Calculated properties

Pd3AuIn5Sn3 in Cm, #8, on the lattice of Cu3AuIn5Sn3 by PBEsol => calculated E_gap 0.00 eV